Simulation summary

At the r2SCAN molecular dynamics level, the Sb PKA in aluminum antimonide (space group F-43m, No. 216) (struck atom bonded to 4 Al, 14.3 eV transferred, single event, 144 atoms per cell, 0 K, initial momentum along [0.17 -1 0.01], 48° off the direction to a bonded atom, Al lying 4.8 Å downrange at a lateral offset of 1.8 Å) shows a number of vacant Al sites left of 0.00, a number of vacant Sb sites left of 1, a number of atoms left out of place (interstitial, shifted or on another element's site) of 3, a number of atoms that took a like atom's site of 0.00 and a final distance of the struck atom from its site of 4.5 Å.
According to r2SCAN molecular dynamics, the Al PKA in aluminum arsenide (space group F-43m, No. 216) (one simulation of a primary knock-on atom with 4 bonds to arsenic, 0 K cell of 144 atoms, launched with 24.8 eV roughly 3° off [100] and 53° from head-on toward a bonded neighbor, launch line passing 1.8 Å from the arsenic atom 4.3 Å ahead) has a number of vacant Al sites left of 1, a number of vacant As sites left of 0.00, a number of atoms left out of place (interstitial, shifted or on another element's site) of 1, a number of atoms that took a like atom's site of 1 and a final distance of the struck atom from its site of 5.5 Å.